Task: estimate the r2SCAN+U result for BiCrO3 (R3c).
Answer: bulk elastic modulus 138 GPa

Task: estimate the r2SCAN meta-GGA result for Cs2NaGaOS2 (P21/c).
Answer: formation enthalpy -1.5 eV per atom

Task: estimate the HSE06+D3 result for AuS3O9F3 (P21/c).
Answer: theoretical lowest direct bandgap 3.37 eV, mass per unit volume 3.48 g cm⁻³ and decomposition energy ΔEd (compound minus competing phases) 0 meV atom⁻¹

Q: What does DFT (PBEsol) give for Fe4RuSi5 (Pmma)?
A: The mass per unit volume is 7.23 g cm⁻³, the decomposition energy ΔEd (compound minus competing phases) is 34 meV atom⁻¹ and the total density of states (TDOS) at EF is 0.21 per eV per atom.

Task: estimate the r2SCAN+rVV10 result for the (011) face of ScPtAl (Cmcm).
Answer: surface energy σ 1.8 J/m²

Q: What does r2SCAN meta-GGA give for NaNbO3 (Pc)?
A: The net magnetic moment μ is 0.0 μB per atom.

Task: estimate the HSE06 hybrid DFT result for KBaPb2Hf2TiTaS12 (Pm).
Answer: theoretical lowest direct bandgap 1.19 eV

Task: estimate the strained cells' stresses (r2SCAN) result for GaRh3O6 (Pc) (temperature: 900, bands: hse06, carriers: electrons, doping: 19).
Answer: longitudinal modulus used as AMSET input 386 GPa

Q: What does r2SCAN meta-GGA give for the (0001) face of Li4PdGeTe (R3m)?
A: The surface energy σ is 0.1 J/m².

Q: What does r2SCAN meta-GGA give for FeRuP8 (C2)?
A: The mass per unit volume is 4.40 g cm⁻³, the decomposition energy ΔEd (compound minus competing phases) is 25 meV atom⁻¹ and the energy of cohesion is 4.22 eV per atom.

Task: estimate the Meep, on r2SCAN result for Co2AlSi2 (P-4c2).
Answer: dense-line contrast of the mask 91.4 % and best focus (BF) difference between two pitches on the photomask 9.3 nm

Q: What does Meep, on r2SCAN give for Er7Ir2Se2 (Imm2)?
A: The extinction ratio of the wire-grid polariser at a wavelength of 365 nm is 24.0 dB and the WGP transmittance at 365 nm is 66 %.